Simulation summary

Formula, Space group, Functional, Result, experiment
CsAu2F7, No. 9, DFT-r2SCAN, density ρ 5.76 g/cm³; ΔE vs. competing phases 30 meV/atom; cohesive energy (E_coh) 2.98 eV atom⁻¹, -
RbTaMoO6, C2, DFT-r2SCAN, density ρ 5.42 g/cm³; ΔE vs. competing phases -5 meV/atom; cohesive energy (E_coh) 6.07 eV atom⁻¹, -
SrSiO2(OH)2, No. 43, DFT-r2SCAN, density ρ 3.48 g/cm³; ΔE vs. competing phases 6 meV/atom; cohesive energy (E_coh) 5.25 eV atom⁻¹, -
Ag2MnZrS4, No. 6, r2SCAN+rVV10, density ρ 4.98 g/cm³; ΔE vs. competing phases 27 meV/atom; cohesive energy (E_coh) 4.48 eV atom⁻¹, -
TaO2I, No. 63, optB86b-vdW, density ρ 7.35 g/cm³, -
LiAlC, No. 216, DFT-r2SCAN, density ρ 2.61 g/cm³; ΔE vs. competing phases 29 meV/atom; cohesive energy (E_coh) 4.46 eV atom⁻¹, -
YZr3N4, No. 221, DFT-r2SCAN, density ρ 6.90 g/cm³; cohesive energy (E_coh) 6.96 eV atom⁻¹; DOS(EF) 0.28 per eV per atom, -
ScHfN2, No. 141, DFT-PBEsol, density ρ 9.31 g/cm³; DOS(EF) 0.22 per eV per atom, -
Y2NbRu3, No. 166, DFT-r2SCAN, density ρ 8.49 g/cm³; ΔE vs. competing phases 14 meV/atom; cohesive energy (E_coh) 5.95 eV atom⁻¹; DOS(EF) 0.66 per eV per atom, -
Hg3OCl, P-1, r2SCAN+rVV10, density ρ 9.09 g/cm³; ΔE vs. competing phases 69 meV/atom; cohesive energy (E_coh) 1.70 eV atom⁻¹, "Hg3OCl (poyarkovite, C2/c): density = 9.5 g/cm³ (natural mineral specimen, specific gravity)"
BaNb2O5, No. 51, DFT-r2SCAN, density ρ 6.50 g/cm³; cohesive energy (E_coh) 6.62 eV atom⁻¹; DOS(EF) 0.252 per eV per atom, -
chalcopyrite CuBS2, -, DFT-r2SCAN, density ρ 4.09 g/cm³; ΔE vs. competing phases -16 meV/atom; cohesive energy (E_coh) 4.44 eV atom⁻¹, -
SrHgGeSe4, No. 40, DFT-r2SCAN, density ρ 5.63 g/cm³; ΔE vs. competing phases -14 meV/atom; cohesive energy (E_coh) 3.24 eV atom⁻¹, "density = 5.814 g/cm³ (orthorhombic, 153 K, calculated from the unit cell)"
La4N2Se3, No. 15, r2SCAN+rVV10, density ρ 6.01 g/cm³; ΔE vs. competing phases -64 meV/atom; cohesive energy (E_coh) 6.00 eV atom⁻¹, -
LuMo6S8, No. 148, DFT-r2SCAN, density ρ 6.20 g/cm³; ΔE vs. competing phases -7 meV/atom; cohesive energy (E_coh) 5.15 eV atom⁻¹; DOS(EF) 0.36 per eV per atom, -
platinum dioxide, No. 58, DFT-r2SCAN, density ρ 10.84 g/cm³; ΔE vs. competing phases 35 meV/atom; cohesive energy (E_coh) 4.38 eV atom⁻¹, PtO2 (P-3m1): density = 10.2 g/cm³